Simulation summary

formula  space group  functional  result
Sc8C2N3  #12  r2SCAN meta-GGA  Sc 3d contribution to N(E_F) in states per eV per Sc atom 0.46; C 2p contribution to N(E_F) in states per eV per C atom 0.042; N 2p contribution to N(E_F) in states per eV per N atom 0.020
Heusler Pd2HfSn  -  r2SCAN meta-GGA  N(E_F) including spin-orbit coupling 0.38 per eV per atom
Cu2TiGa  Fm-3m  r2SCAN meta-GGA  electron occupation of the 3d subshell per copper atom 9.7; band center ε_3d − E_F of occupied Cu states -4.02 eV; electron occupation of the 3d subshell per titanium atom 3.1; band center ε_3d − E_F of occupied Ti states -2.40 eV; electron occupation of the 4s subshell per gallium atom 1.2; band center ε_4s − E_F of occupied Ga states -7.85 eV
Li2CdW2O8  P-1  r2SCAN meta-GGA  nearest-neighbour W–O distance 1.76 Å; nearest-neighbour Li–O distance 1.99 Å; nearest-neighbour Cd–O distance 2.24 Å